Simulation summary

According to HSE03, a two-dimensional crystal of Sn3TeSeS4 (remark: doubtful) has a VBM depth below vacuum of 6.47 eV.